Q: What does r2SCAN give for CoRuZnSn [F-43m, cubic]?
A: The stiffness matrix element C11 is 234 GPa, the stiffness matrix element C12 is 127 GPa and the stiffness matrix element C44 is 98.3 GPa.